{"formula": "a-HfO2 with an OH site density of 6.7 sites/nm²", "case": "reaction O-H* + MoCl5 → O-MoCl4* + HCl at a full inhibitor layer of bis(dimethylamino)dimethylsilane (bound by SiMe2(NMe2)2 + H* → SiC4H12N* + C2H7N; 1.7 per nm²), less one molecule per cell,, 1.19 nm² cell, gas at 10 Pa", "xc": "transition-state theory on optB88-vdW//r²SCAN+rVV10", "remark": "not checked against measurements; an unconfirmed saddle; its electronic state is in doubt; one patch of a glass that a learned potential made; with estimated vibrations", "log10 of the net rate per site in s⁻¹ at 250 °C, for this reaction in the absence of competing ones": 4.1, "log10 of the net rate per site in s⁻¹ at 400 °C, for this reaction in the absence of competing ones": 4.1, "log10 of the net rate per site in s⁻¹ at 550 °C, for this reaction in the absence of competing ones": 4.0}